{"formula": "gaseous Cu(nacnac)(SMe2)", "case": "name: (dimethyl sulfide)(N,N'-dimethyl-2,4-pentanediiminato)copper", "xc": "ωB97X-D3(BJ)", "Hirshfeld charge on Cu [e]": 0.28, "Hirshfeld charge on the N,N'-dimethyl-2,4-pentanediiminato ligand [e]": -0.41, "Hirshfeld fragment charge of the dimethyl sulphide ligand [e]": 0.13}
{"formula": "gaseous Cu(allyl)⁻", "case": "doublet, anion of: (allyl)copper", "xc": "ωB97X-D3(BJ)", "Hirshfeld charge on Cu [e]": -0.38, "net Hirshfeld charge on the allyl ligand [e]": -0.62, "Hirshfeld spin on Cu": 0.86, "net Hirshfeld spin on the allyl (C3H5) group": 0.14}